Q: What does harmonic transition-state theory on rev-vdW-DF2 give for SiHF* decomposition to SiF* + H* on the Si termination of C49-TiSi2(021) in the a < c < b cell setting (remark: this method missed its lab check on barriers)?
A: The decadic logarithm of the forward rate coefficient in s⁻¹ at 200 °C is 11.2, the decadic logarithm of the forward rate coefficient in s⁻¹ at 300 °C is 11.5, the decadic logarithm of the forward rate coefficient in s⁻¹ at 400 °C is 11.8 and the base-10 logarithm of the per-site reverse rate constant in s⁻¹ at 300 °C and unit coverages is 7.0.

Q: What does transition-state theory on optB88-vdW//r2SCAN+rVV10 give for the reaction C3H9OSi* + H* → C3H10OSi at a full inhibitor layer of (dimethylamino)trimethylsilane (bound by SiMe3(NMe2) + H* → SiC3H9* + C2H7N; 2.8 per nm²) on amorphous SiO2 with 4.1 OH per nm² (1.45 nm² cell) (remark: r2SCAN+rVV10 missed its lab check on layers' densities and losses; a lower path may exist; an unconfirmed saddle; one patch of a glass that a learned potential made; the loss may only thin the layer; the slab has a lower form; with estimated vibrations)?
A: The log10(net TOF / s⁻¹) at 150 °C, without competing reactions is -6.0, the log10(net TOF / s⁻¹) at 250 °C, without competing reactions is -1.5, the log10(net TOF / s⁻¹) at 350 °C, without competing reactions is 1.2 and the log10(net TOF / s⁻¹) at 450 °C, without competing reactions is 3.0.

Task: estimate the r2SCAN-D4//ωB97X-D3(BJ) result for the SnI + Cl⁺ + 2e⁻ channel in the electron ionization of gas-phase SnClI (remark: not checked against measurements).
Answer: Eth (thermochemical, 0 K) 16.88 eV

Task: estimate the CCSD(T)//ωB97X-D3(BJ) result for gaseous SiMe3Et (name: ethyltrimethylsilane) (remark: not checked against measurements).
Answer: vertical ionization potential 10.06 eV and IE_ad 8.93 eV

Task: estimate the PBE0-D3(BJ)/SMD//B3LYP-D4 result for the aqueous cleavage of the Si-Si bond of SiH(OSiH3)(SiH3)-SiH3 (a cluster model of silicon's native oxide) by HF (plus 3 explicit H2O, etchant conc. 1 M, proceeding associatively) (remark: this method missed its lab check; the change with temperature is unreliable).
Answer: log10 of the Eyring rate constant per bond (s⁻¹) at 80 °C and 1 M etchant -1.9

Task: estimate the rev-vdW-DF2 result for single Y atom on suspended single-layer 1H-NbS2 with one V_S in the top face (relaxed adsorption configuration, approached from below) (remark: the same calculation in r2SCAN+rVV10 missed its lab check).
Answer: h above the central plane of the sheet -2.88 Å

Task: estimate the PBE0-D3(BJ)//ωB97X-D3(BJ) result for the reaction FeF(CO)2(g) + e⁻ → FeF(CO)⁻(g) + CO⁺(g) + e⁻ (remark: not checked against measurements; a ground state's spin is unsure).
Answer: Eth (thermochemical, 0 K) 13.64 eV

Task: estimate the r2SCAN+rVV10 result for the reaction Ge-H* + MoO2Cl2 → Ge-Cl* + MoHO2Cl (ligand's swap with surface hydrogen) on H-terminated Ge(100)-(2×1) with one H per dimer atom (surface cell area 1.28 nm²).
Answer: ΔZPE‡ (transition state minus adsorbed state) -0.02 eV, ZPE correction to the transition state energy, referenced to the separated reactants 0.00 eV, zero-point vibrational energy (ZPVE) correction to the adsorption energy of the reactant before it reacts 0.02 eV and zero-point vibrational contribution to the energy of reaction, from isolated reactants to isolated products -0.02 eV

Q: What does r2SCAN-D4//ωB97X-D3(BJ) give for the H-loss channel forming MoO2Cl⁻ in DEA to gaseous MoO2HCl (remark: not checked against measurements; a ground state's spin is unsure)?
A: The Eth (thermochemical, 0 K) is 0.64 eV.

Task: estimate the LAK on r2SCAN geometries result for a Zn atom (neighbours O at 1.93, 1.96 and 1.97 Å; H at 1.80 Å; nearest metal Zn at 2.88 Å; 1.8 Å from the defect) at an O vacancy holding two H (charge +1; as two H on metals; the missing O was bonded to 1 In and 3 Zn; nearest metals Zn at 1.8 Å, Zn at 1.9 Å, Zn at 2.1 Å, In at 2.6 Å and Ga at 3.2 Å) in a-InGaZnO (In:Ga:Zn = 1:1:4) (remark: a learned potential made the glass; the isotropic part lacks core polarization; this form is never the stable one in HSE06).
Answer: isotropic ⁶⁷Zn hyperfine coupling constant 14.7 MHz, ⁶⁷Zn HFC tensor principal value of least magnitude 8.5 MHz, ⁶⁷Zn hyperfine tensor eigenvalue of second-largest magnitude 11.6 MHz and largest-magnitude principal value of the ⁶⁷Zn hyperfine tensor 23.9 MHz

Q: What does r2SCAN+rVV10 give for antipolar Pbca-HfO2 with 25% of the host cations replaced by zirconium (fully relaxed, single Hf24Zr8O64 SQS)?
A: The volume per cation site is 33.06 Å3.

Task: estimate the r2SCAN result for an O atom (bonded to 3 In and 1 Zn; 3.24 Å from the defect) at an O vacancy (charge 0; the missing O was bonded to 3 In; nearest metals In at 1.6 Å, In at 2.0 Å, In at 2.3 Å, In at 3.6 Å and In at 3.6 Å) in a-InZnO (In:Zn = 2:1) (remark: not checked against measurements; a learned potential made the glass; it may ionize in a larger cell; with the core hole its sign may differ).
Answer: initial-state O 1s binding energy relative to the average for oxygen in the defect-free film -0.01 eV and defect-induced initial-state shift in the O 1s binding energy of the same atom -0.08 eV